compound; system; functional; remark; infrared intensity (per cell, field normal to the surface) [km/mol]
a-SiO₂ with 4.1 surface OH sites per nm²; band of the umbrella of CH3 bonded to O (one mode per cell) at the reacting site after the step O-H* + SiMe3(OMe) → O-SiMe2(OMe)* + CH4, A_cell = 1.5 nm²; DFT (PBEsol); "not checked against measurements; one small patch, and a learned potential made the glass; the product may have lower forms"; 0.2